First-principles data

Ca6PdO8 (calcium palladium oxide) (Fm-3m) by GW (G₀W₀@r2SCAN) => computed VBM–CBM gap 3.7 eV
La-Ni-Bi compound La6NiBi2 (P-62m) by r2SCAN+rVV10 => computed VBM–CBM gap 0.0 eV